First-principles data

| compound | symmetry | functional | incompressibility [GPa] |
|---|---|---|---|
| YScN2 | P3m1 | DFT (PBEsol) | 188 |
| Cr₂SiMoC₄ | No. 156 | PET-OMat-S (machine-learned potential) | 175 |
| Ba₆In₄AsP₇ | No. 1 | DFT (PBEsol) | 44 |
| ScAgSeTe | No. 166 | PET-OMat-S (machine-learned potential) | 55 |
| Sn2GeSi | P3m1 | GFN1-xTB (tight binding) | 56 |
| BaNi₂As₂ | No. 164 | DFT (PBEsol) | 81 |
| Ta₂Hf₅ | No. 139 | DFT (PBEsol) | 123 |
| GeSi₃ | No. 164 | PET-OMAD-S (machine-learned potential) | 83 |
| V₂MoAl | No. 131 | DFT (PBEsol) | 195 |
| MoV | No. 221 | hybrid DFT (HSE06) | 252 |
| SrZnO2 | P3121 | hybrid DFT (HSE06) | 100 |
| ScPt₇ | No. 225 | DFT (PBEsol) | 256 |
| YFe₂SiP | No. 107 | SevenNet-l3i5 (machine-learned potential) | 144 |
| CaPN | P21/m | PET-OMAD-S (machine-learned potential) | 74 |
| SrZrPt₂Zn₂ | No. 164 | PET-OMAD-S (machine-learned potential) | 80 |
| ScSb₃Se₄S₂ | No. 6 | MACE-MPA-0+D3(BJ) (machine-learned potential) | 29 |